First-principles data

Formula, System, Functional, Remark, Result
W_Zn defect near the interface between amorphous Al2O3 and the amorphous InGaZn4O7 beneath it, "a-Al2O3 side of interface 1, d = 0.0 Å", r2SCAN, one site in one model; one charge is only metastable; a lower electronic state wasn't relaxed; the same calculation in HSE06 missed its lab check, (+1/0) charge transition level above the VBM of amorphous InGaZn4O7 2.65 eV
Zn_Hf defect near the interface between amorphous HfO2 and the amorphous InGaZn4O7 beneath it, "within a-HfO2, 5.9 Å beyond interface 1, first shell of 6 O", r2SCAN, one site in one model; includes a wider rearrangement of the stack; involves a charge at which the stack's own anions bond to each other; not converged with the cell's size; the same calculation in HSE06 missed its lab check, (0/-2) charge transition level above the VBM of amorphous InGaZn4O7 0.86 eV